When the (010) surface of TiWGa6 [C2/m] (3.8 Å film) is calculated with r2SCAN, the vacuum work function is 4.12 eV.
When a (110)-oriented film of TaC (ca. 8 Å thick) is calculated with r2SCAN, the vacuum work function is 3.92 eV.
When a Bi substitutional on S (BiS) (next to 1 Nb and 2 W) in a sheet of NbW2S6 (site fraction 1/30) is calculated with r²SCAN+D3(BJ) (remark: doubtful), the vacuum work function is 5.84 eV.
When a (001) film of MnO (about 11 Å thick) is calculated with PBE (remark: not the ground state), the vacuum work function is 3.12 eV.
We ran BLYP on the (100) surface plane of GaBi [P4/nmm, no. 129] (film thickness 7.0 Å) and found that its vacuum work function is 4.00 eV.
We ran revPBE on the (0001) surface plane of 4H-Ag [P63/mmc, no. 194] (film thickness 11.7 Å) and found that its vacuum work function is 4.25 eV. Measurements on Ag (Fm-3m) find a work function of 4.52 eV.
When the (010) surface plane of NbV [Cmmm, no. 65] (film thickness 18.6 Å) is calculated with PBEsol, the vacuum work function is 4.13 eV.
We ran PBEsol on the (11-20) surface of WMoN2 [P3m1] (7.3 Å film) and found that its vacuum work function is 4.25 eV.
When the (010) surface plane of VTaSe4 [Cmmm, no. 65] (film thickness 8.9 Å) is calculated with PBEsol, the vacuum work function is 5.08 eV.
We ran PBE+SOC on the (001) surface of W3Ge2Si4 [C2/m] (13.7 Å film) and found that its vacuum work function is 4.28 eV.
When the (11-20) surface of Ga2CO [P3m1] (8.3 Å film) is calculated with r2SCAN, the vacuum work function is 5.20 eV.
When a sheet of HfZrSe2Te2 [Pm] (2 layers) is calculated with LDA (remark: doubtful), the vacuum work function is 5.19 eV.